[PBE+D3(BJ)] SnZrS2Se2 (space group #8), 2D sheet, 2 layers: cleavage energy Ecl = 0.4 J m-2
[PBE+D3(BJ)] GaS (space group #166), 2D sheet, 3 layers: cleavage energy Ecl = 0.3 J m-2
[PBE+D3(BJ)] PtS2 (space group #164), 2D sheet, 2 layers: cleavage energy Ecl = 0.6 J m-2
[PBE+D3(BJ)] β-InSe (space group P63/mmc), sheet, 3 layers: cleavage energy Ecl = 0.3 J m-2
[PET-OMAD-S+D3(BJ) (machine-learned potential)] As2Se3 (space group #12), 2D sheet, 2 layers: cleavage energy Ecl = 0.8 J m-2
[rev-vdW-DF2] HfSnO3 (space group #148), 2D sheet, 2 layers: cleavage energy Ecl = 0.2 J m-2
[PBE+D3(BJ)] HfSSe (space group #156), 2D sheet, 4 layers: cleavage energy Ecl = 0.4 J m-2
[rev-vdW-DF2] BAs (space group #187), 2D sheet, 2 layers: cleavage energy Ecl = 0.3 J m-2
[PBE+D3(BJ)] TaInS2Se2 (space group #6), 2D sheet, 2 layers: cleavage energy Ecl = 0.4 J m-2
[PBE+D3(BJ)] Sb2STe2 (space group #12), 2D sheet, 1 layer: cleavage energy Ecl = 0.5 J m-2
[LDA] Al2SeS (space group R3m), sheet, 1 layer: cleavage energy Ecl = 0.1 J m-2
[r2SCAN+D3(BJ)] 2H-WS2, 2D sheet, 2 layers: cleavage energy Ecl = 0.5 J m-2
[PET-MAD-S 1.6+D3(BJ) (machine-learned potential)] W2MoS6 (space group Cm), sheet, 2 layers: cleavage energy Ecl = 0.5 J m-2
[PBE+D3(BJ)] ZrMo2S6 (space group Cm), sheet, 2 layers: cleavage energy Ecl = 0.6 J m-2